[HSE06 hybrid DFT] BN [F-43m], hydrogen interstitial complexed with boron-site silicon, charge +1, spin 1/2, about C3v symmetry, nucleus: B with 4 N at 1.53 to 1.60 Å and 1 H at 1.60 Å, 1.6 Å from the atom with the most spin, mean of 3 alike (remark: this charge is never the stable one): C_Q(¹¹B) = -0.59 MHz, EFG asymmetry parameter η = 0.44, N↑ − N↓ in the atom's Voronoi cell = 0.002 electrons, N_s↑ − N_s↓ in the atom's PAW sphere = 0.002 electrons, p contribution to the site's PAW-sphere spin magnetisation = -0.008 electrons